According to DFT-r2SCAN, pentatungsten trisilicide (space group No. 140) (W₅Si₃-type phase, stretched in the [001] direction under uniaxial stress conditions) has an elastic modulus E in the small-strain limit of 379 GPa.

At the DFT-r2SCAN level, zirconium trialuminide (space group No. 139) (D0₂₃, [001] tension, lattice free to relax in all other stress components) shows an elastic modulus E in the small-strain limit of 209 GPa.